Task: estimate the LAK + Landauer transport result for Si in bcc Mo (at the Σ13 (510)[001] STGB) (interstitial, 1.32 solute atoms/nm²) (remark: the same calculation in r2SCAN missed its lab check on pure metals' clean boundaries; may not be converged).
Answer: excess specific resistance relative to the clean boundary 0.030 fΩ m², areal resistance 0.655 fΩ m², mean electron reflection probability 43.9 % and Landauer conductance per unit area 0.6694 ×10¹⁵ S/m²